Calculated properties

perturbation theory (r²SCAN) gives CuTaWSe4 in Pmn2_1, #31 (temperature: 600, bands: hse06, carriers: holes, doping: 19) an electronic permittivity, as AMSET was given it of 13.2.
perturbation theory (r²SCAN) predicts that KBaBiUO7 in Ama2, #40 has an electronic permittivity, as AMSET was given it of 4.9.